| Crystal | Symmetry | System | Theory | Remark | Result |
|---|---|---|---|---|---|
| Cu$_{2}$CdGeSe$_{2}$S$_{2}$ | Fmm2 | F-on-S substitution | HSE06 | - | ε(+1/−1) − E$_{v}$ 1.05 eV; E$_{c}$ − ε(+1/−1) 0.17 eV |
| In$_{3}$GaO$_{6}$ | Ia$\bar{3}$ | Ga interstitial | r2SCAN with HSE06 band edges | further charges may be stable | ε(+3/+2) − E$_{v}$ 2.54 eV; E$_{c}$ − ε(+3/+2) 0.21 eV; ε(+2/+1) − E$_{v}$ 2.65 eV; E$_{c}$ − ε(+2/+1) 0.09 eV; ε(+1/0) − E$_{v}$ 2.72 eV; E$_{c}$ − ε(+1/0) 0.02 eV |
| Ag2ZnSnTe4 | I-4 | Zn vacancy | r2SCAN+rVV10 with HSE06 band edges | - | ε(0/−1) − E$_{v}$ 0.04 eV; E$_{c}$ − ε(0/−1) 0.84 eV; ε(−1/−2) − E$_{v}$ 0.17 eV; E$_{c}$ − ε(−1/−2) 0.71 eV |
| CaCdSn$_{2}$Se$_{4}$ | P2/m | Li-on-Ca substitution | HSE06 | - | ε(0/−1) − E$_{v}$ 0.00 eV; E$_{c}$ − ε(0/−1) 0.27 eV |
| Rb$_{2}$Pt$_{3}$S$_{4}$ | Fmmm | Pt interstitial | DD-RSH-CAM | - | ε(+2/+1) − E$_{v}$ 0.23 eV; E$_{c}$ − ε(+2/+1) 2.80 eV; ε(+1/0) − E$_{v}$ 0.97 eV; E$_{c}$ − ε(+1/0) 2.07 eV |
| Bi$_{3}$GaS$_{6}$ | Cmc2$_{1}$ | antisite Bi on the Ga sublattice | r2SCAN+rVV10 with HSE06 band edges | further charges may be stable | ε(+2/+1) − E$_{v}$ 0.59 eV; E$_{c}$ − ε(+2/+1) 1.55 eV; ε(+1/0) − E$_{v}$ 0.65 eV; E$_{c}$ − ε(+1/0) 1.49 eV |
| Ba4MgSi2N6 | Fddd | Si vacancy | HSE06 | - | ε(+2/+1) − E$_{v}$ 1.77 eV; E$_{c}$ − ε(+2/+1) 0.78 eV; ε(+1/0) − E$_{v}$ 1.84 eV; E$_{c}$ − ε(+1/0) 0.71 eV; ε(−3/−4) − E$_{v}$ 2.09 eV; E$_{c}$ − ε(−3/−4) 0.47 eV |
| Mg2CdO3 | P-3m1 | Al on Mg's site | r2SCAN with HSE06 band edges | further charges may be stable | ε(+1/0) − E$_{v}$ 3.62 eV; E$_{c}$ − ε(+1/0) 0.03 eV |
| In6TeO12 | R-3 | Sn on In's site | r2SCAN with HSE06 band edges | - | ε(+1/0) − E$_{v}$ 2.86 eV; E$_{c}$ − ε(+1/0) 0.01 eV |
| CdTe | - | F-on-Te substitution | r2SCAN | - | ε(+1/−1) − E$_{v}$ 1.08 eV |
| Bi2WO4(TeO3)2 | C2/c | interstitial H | HSE06 | further charges may be stable | ε(+1/−1) − E$_{v}$ 3.22 eV; E$_{c}$ − ε(+1/−1) 0.68 eV |
| Cu2Al2TeSe3 | C2 | Mg on Cu's site | HSE06 | further charges may be stable | ε(+1/−1) − E$_{v}$ 1.99 eV; E$_{c}$ − ε(+1/−1) 0.10 eV |
| BaAgAs | P6$_{3}$/mmc | K-on-Ba substitution | r2SCAN+rVV10 with HSE06 band edges | - | ε(0/−1) − E$_{v}$ 0.01 eV; E$_{c}$ − ε(0/−1) 0.68 eV |
| chalcopyrite MgSnAs$_{2}$ | - | As vacancy | HSE06 | - | ε(+1/0) − E$_{v}$ 0.61 eV; E$_{c}$ − ε(+1/0) 0.69 eV; ε(0/−1) − E$_{v}$ 0.86 eV; E$_{c}$ − ε(0/−1) 0.44 eV |
| CsSbPo$_{2}$ | P2$_{1}$/c | Sr-on-Cs substitution | HSE06 | - | ε(+1/0) − E$_{v}$ 0.75 eV; E$_{c}$ − ε(+1/0) 0.00 eV |
| YScO3 | Ibca | interstitial Sc | DD-RSH-CAM | further charges may be stable | ε(−1/−2) − E$_{v}$ 6.14 eV; E$_{c}$ − ε(−1/−2) 0.81 eV; ε(−2/−3) − E$_{v}$ 6.47 eV; E$_{c}$ − ε(−2/−3) 0.47 eV |
| Dy$_{2}$OS$_{2}$ | Pnma | S vacancy, crystallographic site 4c, frac. coords. [0.4, 0.25, 0.01] | DD-RSH-CAM | further charges may be stable; 4f levels left out | ε(+2/+1) − E$_{v}$ 2.37 eV; E$_{c}$ − ε(+2/+1) 1.22 eV; ε(+1/0) − E$_{v}$ 3.03 eV; E$_{c}$ − ε(+1/0) 0.56 eV |
| cubic ZnS | - | vacancy-Ag pair ($\mathrm{V_{Zn}}$–$\mathrm{Ag_{Zn}}$) | HSE06 | Ag_Zn–v_Zn can rearrange into a lower defect | ε(−1/−2) − E$_{v}$ 1.51 eV; E$_{c}$ − ε(−1/−2) 1.87 eV; ε(−2/−3) − E$_{v}$ 1.88 eV; E$_{c}$ − ε(−2/−3) 1.49 eV |
| Mg$_{2}$(SeO$_{3}$)F$_{2}$ | Pnma | O vacancy, crystallographic site 4c, frac. coords. [0.16, 0.25, 0.1] | DD-RSH-CAM | - | ε(+2/+1) − E$_{v}$ 3.02 eV; E$_{c}$ − ε(+2/+1) 6.10 eV; ε(+1/0) − E$_{v}$ 4.04 eV; E$_{c}$ − ε(+1/0) 5.09 eV |
| Ag2HgGeTe2S2 | C2 | F on S's site | DD-RSH-CAM | - | ε(+1/0) − E$_{v}$ 1.01 eV; E$_{c}$ − ε(+1/0) 0.00 eV |
| cubic Sc2O3 | Ia-3 | F on O's site next to a vacancy of Sc | r2SCAN | the host may rearrange around F_O–v_Sc(+2); the host may rearrange around F_O–v_Sc(+1) | ε(+2/+1) − E$_{v}$ -0.02 eV |
| Si | - | C-Zn pair ($\mathrm{C_{i}}$–$\mathrm{Zn_{Si}}$) | r2SCAN | Zn_Si–C_i can rearrange into a lower defect | ε(−1/−2) − E$_{v}$ 0.93 eV |
| NiAs-type BaO | - | interstitial Li atom | HSE06 | - | ε(+1/0) − E$_{v}$ 3.79 eV; E$_{c}$ − ε(+1/0) 0.02 eV |
| Sb2O3 | Pccn | Fe on Sb's site | HSE06 | further charges may be stable | ε(+1/0) − E$_{v}$ 0.15 eV; E$_{c}$ − ε(+1/0) 3.04 eV; ε(0/−1) − E$_{v}$ 0.82 eV; E$_{c}$ − ε(0/−1) 2.37 eV; ε(−1/−3) − E$_{v}$ 3.15 eV; E$_{c}$ − ε(−1/−3) 0.05 eV |
| cubic Y$_{2}$O$_{3}$ | Ia$\bar{3}$ | Ge-F pair ($\mathrm{Ge_{Y}}$–$\mathrm{F_{O}}$) | r2SCAN | - | ε(+2/0) − E$_{v}$ 2.55 eV; ε(0/−1) − E$_{v}$ 3.85 eV; ε(−1/−2) − E$_{v}$ 4.26 eV |
| olivine-type Mg$_{2}$GeS$_{4}$ | - | N-on-S substitution, crystallographic site 4c, frac. coords. [0.41, 0.25, 0.28] | r2SCAN with HSE06 band edges | - | ε(0/−1) − E$_{v}$ 0.86 eV; E$_{c}$ − ε(0/−1) 2.63 eV |
| LiTlS | P4/nmm | F-on-S substitution | HSE06 | - | ε(+1/0) − E$_{v}$ 1.51 eV; E$_{c}$ − ε(+1/0) 0.00 eV |
| Sb$_{2}$S$_{3}$ | C2/m | F-on-S substitution, site multiplicity 4, Wyckoff letter i, coordinates 0.43, 0, 0.15 | r2SCAN+rVV10 with HSE06 band edges | further charges may be stable | ε(+1/−1) − E$_{v}$ 1.35 eV; E$_{c}$ − ε(+1/−1) 0.41 eV |
| 1T-ZrS2 | P-3m1 | Ni on Zr's site | r2SCAN+rVV10 with HSE06 band edges | further charges may be stable | ε(0/−1) − E$_{v}$ 0.78 eV; E$_{c}$ − ε(0/−1) 0.90 eV; ε(−1/−2) − E$_{v}$ 0.89 eV; E$_{c}$ − ε(−1/−2) 0.79 eV |
| orthorhombic Sc$_{2}$W$_{3}$O$_{12}$ | - | vanadium-on-Sc substitution | DD-RSH-CAM | further charges may be stable | ε(+2/+1) − E$_{v}$ 0.70 eV; E$_{c}$ − ε(+2/+1) 7.55 eV; ε(+1/0) − E$_{v}$ 2.90 eV; E$_{c}$ − ε(+1/0) 5.36 eV; ε(0/−1) − E$_{v}$ 6.56 eV; E$_{c}$ − ε(0/−1) 1.69 eV |
| α-Al$_{2}$O$_{3}$ | R$\bar{3}$c | Li-on-Al substitution | PBE0 | - | ε(0/−1) − E$_{v}$ 1.58 eV; ε(−1/−2) − E$_{v}$ 1.84 eV |
| GaAl$_{4}$Sb$_{5}$ | Imm2 | Mg-on-Al substitution, Wyckoff 4d, x = 0, y = 0.2, z = 0.0 | r2SCAN+rVV10 with HSE06 band edges | - | ε(0/−1) − E$_{v}$ 0.03 eV; E$_{c}$ − ε(0/−1) 1.57 eV |